Calculated properties

| Compound | Symmetry | Case | Method | Remark | Result |
|---|---|---|---|---|---|
| Cr2As | P4/nmm | (100) surface, 10.5 Å film | PBEsol | doubtful | average DOS within approximately ±0.2 eV of the Fermi level 0.821 states/eV per atom; spin polarisation near the Fermi level -8.82 %; largest single-site spin moment (m_max) 2.989 Bohr magnetons |
| tetragonal Ga₃PtBa | I4mm, tetragonal | (1 0 0) facet, film thickness 13.4 Å | r2SCAN | - | average DOS within approximately ±0.2 eV of the Fermi level 0.558 states/eV per atom |
| TiCu3O4 | Cm | (010) surface, 7.3 Å film | HISS | - | average DOS within approximately ±0.2 eV of the Fermi level 0.270 states/eV per atom |
| orthorhombic Sn₂GaAu₂ | Cmc2₁, orthorhombic | (1 1 0) facet, film thickness 8.1 Å | r2SCAN | - | average DOS within approximately ±0.2 eV of the Fermi level 0.368 states/eV per atom |
| hexagonal Al₃IrHf₂ | P6₃/mmc, hexagonal | (101̄0) facet, film thickness 9.0 Å | r2SCAN | - | average DOS within approximately ±0.2 eV of the Fermi level 0.835 states/eV per atom |
| tetragonal AlZn | P4/nmm, tetragonal | - | HISS | doubtful | average DOS within approximately ±0.2 eV of the Fermi level 0.226 states/eV per atom; mean carrier speed at the Fermi energy 13.64 10⁵ m/s |
| Sn5Te6 | C2/m | (110) surface, 6.2 Å film | WC | - | average DOS within approximately ±0.2 eV of the Fermi level 0.473 states/eV per atom |
| rhombohedral HgMnSe₂ | R3̄m, rhombohedral | (112̄0) facet, film thickness 8.4 Å | HSE06 | - | average DOS within approximately ±0.2 eV of the Fermi level 0.167 states/eV per atom; spin polarisation near the Fermi level 71.32 %; largest single-site spin moment (m_max) 3.950 Bohr magnetons |
| monoclinic Sc₅SiS₅ | C2/m, monoclinic | (1 0 0) facet, film thickness 5.5 Å | r2SCAN+D3(BJ) | - | average DOS within approximately ±0.2 eV of the Fermi level 0.258 states/eV per atom |
| tetragonal AuCo₂Hf₂ | P4/mbm, tetragonal | (1 0 0) facet, film thickness 3.5 Å | PBEsol | - | average DOS within approximately ±0.2 eV of the Fermi level 0.952 states/eV per atom; largest single-site spin moment (m_max) 0.527 Bohr magnetons |
| tetragonal Al₄NiIrRu₄ | P4mm, tetragonal | (1 1 0) facet, film thickness 4.1 Å | r2SCAN | - | average DOS within approximately ±0.2 eV of the Fermi level 0.931 states/eV per atom |
| rhombohedral MoTi₃C₃N | R3m, rhombohedral | (112̄0) facet, film thickness 4.5 Å | HSE06 | - | average DOS within approximately ±0.2 eV of the Fermi level 0.245 states/eV per atom |
| rhombohedral ZnRh₂Ba | R3m, rhombohedral | (112̄0) facet, film thickness 10.9 Å | rev-vdW-DF2 | - | average DOS within approximately ±0.2 eV of the Fermi level 1.124 states/eV per atom |
| orthorhombic Ga₂BaSi₂ | Cmcm, orthorhombic | - | r2SCAN+SOC | - | average DOS within approximately ±0.2 eV of the Fermi level 0.132 states/eV per atom |
| tetragonal SnIn₂Ag₂ | P4/mbm, tetragonal | (1 0 1) facet, film thickness 7.6 Å | MVS | doubtful | average DOS within approximately ±0.2 eV of the Fermi level 0.320 states/eV per atom |
| orthorhombic Ni₃Y₂ | Cmce, orthorhombic | (1 1 0) facet, film thickness 8.8 Å | LDA | - | average DOS within approximately ±0.2 eV of the Fermi level 0.823 states/eV per atom |